Calculated properties

[r2SCAN+D3(BJ)-ATM] Mo5Ta4Ti (110) surface in P4/mmm, 6.8 Å film (remark: doubtful: it includes the strain energy of another functional's geometry): surface energy γ = 3.08 J m⁻²
[DFT-r2SCAN] V2Ta3C5 (110) surface in I4/mmm, 6.5 Å film: surface energy γ = 1.56 J m⁻²
[DFT-r2SCAN] AgAu3Sr2 (010) surface in Cm, 7.1 Å film: surface energy γ = 0.83 J m⁻²
[DFT (LDA)] PtRuO4 (010) surface in P21/c, 6.7 Å film (remark: doubtful: it includes the strain energy of another functional's geometry): surface energy γ = 2.07 J m⁻²
[optPBE-vdW] YScAsTe in R3m, (11-20) surface, 8.0 Å film (remark: doubtful: it includes the strain energy of another functional's geometry): surface energy γ = 1.11 J m⁻²
[DFT-PBEsol] Co7Mn3 (101) surface in P4/mmm, 4.8 Å film (remark: not the ground state; doubtful): surface energy γ = 3.14 J m⁻²
[r2SCAN+rVV10] Ge2C (110) surface in I41/amd, 3.7 Å film (remark: doubtful: it includes the strain energy of another functional's geometry): surface energy γ = 1.74 J m⁻²
[DFT-PBEsol] CaPd4Sn2 in I4/mcm, (101) surface, 5.8 Å film: surface energy γ = 1.15 J m⁻²